First-principles data

At the HSE06 level, Cl₇Cr₃S [P3m1, trigonal] shows a sizes of the largest moments within atomic spheres (Cr) of 2.81 μB and a sizes of the largest moments within atomic spheres (S) of 0.18 μB.
According to r2SCAN, In₂SrZn [Cmcm, orthorhombic] has an electrons per atom (filled shells, Zn 3d) of 10, a band centre from the Fermi level (filled shells, Zn 3d) of -7.49 eV, an electrons per atom (filled shells, In 5s) of 1.3, a band centre from the Fermi level (filled shells, In 5s) of -5.54 eV, an electrons per atom (filled shells, In 5p) of 2.7 and a band centre from the Fermi level (filled shells, In 5p) of -2.29 eV.